Simulation summary

According to PBEsol, the uranium gold silicide UAu2Si2 (P4/nmm) (remark: not the ground state) has a unit-cell parameter a of 4.315 Å, a c of 9.761 Å, a D_calc of 12.57 g cm⁻³ and an avg. NN distance rNN of 2.590 Å.
At the r2SCAN level, the magnesium zinc oxide Mg4Zn3O7 (R-3m) (at 8 GPa) shows a harmonic mean of the directional hole effective masses of 1.242 m0.